Formula & Space group & System & Theory & Workfunction [eV] \\
\hline
α-RuI3 & R-3 & 2D sheet, 3 layers thick & LDA & 5.44 \\
half-Heusler TaCoSn & F-43m & (110) surface, 10.4 Å film & PBEsol & 4.55 \\